Compound & Case & Method & Remark & ΔE$_{rxn}$ (species adsorbed separately) [eV] \\
\hline
RuO$_{2}$(ads) → RuO(ads) + O(ads) on Ru(0001) at an I precoverage of 5.9 nm⁻² & surface cell area 1.02 nm² & r2SCAN+rVV10//rev-vdW-DF2 & this method puts whole depositions too far uphill & -0.69 \\